{"formula": "CdCl2-type cadmium bromide", "sg": "No. 166", "measured": "band gap = 4.5 eV", "xc": "DFT-HSE06", "calculated band gap [eV]": 4.03}
{"formula": "Cs2TlBiCl6", "sg": "No. 148", "xc": "r2SCAN+rVV10", "calculated band gap [eV]": 2.68}
{"formula": "LiGaN", "sg": "No. 164", "xc": "DFT-HSE06", "calculated band gap [eV]": 2.27}
{"formula": "LaBi2O4Br", "sg": "No. 123", "xc": "DFT-HSE06", "calculated band gap [eV]": 2.08}
{"formula": "PdTe3Se2", "sg": "No. 164", "xc": "DFT (LDA)", "calculated band gap [eV]": 0.00}
{"formula": "KSnP", "sg": "No. 186", "xc": "DFT-HSE06", "calculated band gap [eV]": 1.46}
{"formula": "Ra2TiO4", "sg": "No. 14", "xc": "DFT-HSE06", "calculated band gap [eV]": 5.27}
{"formula": "Y2CI2", "sg": "No. 164", "xc": "r2SCAN+D4", "calculated band gap [eV]": 0.81}
{"formula": "Sr2MgTeO6", "sg": "R-3", "xc": "DFT-r2SCAN", "calculated band gap [eV]": 3.56}
{"formula": "CaAsO2Cl", "sg": "No. 11", "xc": "DFT-HSE06", "calculated band gap [eV]": 4.78}
{"formula": "NaCl-type potassium hydride", "xc": "DFT-HSE06", "calculated band gap [eV]": 4.51}
{"formula": "KAuSnS4", "sg": "No. 2", "xc": "DFT-HSE06", "calculated band gap [eV]": 2.25}
{"formula": "BaHgO2", "sg": "R-3m", "xc": "r2SCANh", "calculated band gap [eV]": 3.75}
{"formula": "AgSbI4", "sg": "No. 15", "xc": "r2SCAN+rVV10", "calculated band gap [eV]": 1.92}
{"formula": "Na2Ca2NCl3", "sg": "No. 166", "xc": "DFT-r2SCAN", "calculated band gap [eV]": 2.78}
{"formula": "LuPt", "sg": "No. 221", "xc": "DFT-PBEsol", "calculated band gap [eV]": 0.00}
{"formula": "CsHf(OH)5", "sg": "Cm", "xc": "DFT-r2SCAN", "calculated band gap [eV]": 5.19}
{"formula": "PtIr2(NH3)10Cl10", "sg": "No. 12", "xc": "r2SCAN+D4", "calculated band gap [eV]": 0.80}
{"formula": "LiBaIrH6", "sg": "No. 160", "xc": "DFT-HSE06", "calculated band gap [eV]": 4.48}
{"formula": "BiGeVO6", "sg": "No. 149", "xc": "DFT-HSE06", "calculated band gap [eV]": 1.65}
{"formula": "Tl3BS3", "sg": "No. 11", "xc": "DFT-HSE06", "calculated band gap [eV]": 1.76}
{"formula": "CsLu(CO3)2", "sg": "P-4m2", "xc": "DFT-HSE06", "calculated band gap [eV]": 6.76}
{"formula": "RbGeBr3 (rubidium germanium bromide)", "sg": "No. 33", "measured": "RbGeBr3 (perovskite): band gap = 2.74 eV", "xc": "DD-r2SCANH with spin-orbit coupling", "calculated band gap [eV]": 3.30}
{"formula": "RbReO3", "sg": "No. 221", "xc": "DFT-r2SCAN", "calculated band gap [eV]": 0.00}
{"formula": "Zn4P2Se", "sg": "No. 137", "xc": "DFT-HSE06", "calculated band gap [eV]": 1.72}
{"formula": "LaPSeS3", "sg": "No. 14", "xc": "DD-r2SCANH with spin-orbit coupling", "calculated band gap [eV]": 3.21}
{"formula": "AlSeCl", "sg": "P21/c", "xc": "DFT-HSE06", "calculated band gap [eV]": 5.01}
{"formula": "Ca3Sn12(BO3)10", "sg": "P-1", "xc": "DFT-r2SCAN", "calculated band gap [eV]": 2.89}
{"formula": "Ca3Sb2Te2S4", "sg": "No. 166", "xc": "DFT-HSE06", "calculated band gap [eV]": 1.54}
{"formula": "LiTe3", "sg": "No. 166", "case": "non-spin-polarized", "xc": "DFT-r2SCAN", "calculated band gap [eV]": 0.00}
{"formula": "TlBa2NbO6", "sg": "No. 225", "xc": "DD-r2SCANH with spin-orbit coupling", "calculated band gap [eV]": 4.30}
{"formula": "RaSn2P2", "sg": "Pnma", "xc": "DFT-HSE06", "calculated band gap [eV]": 0.00}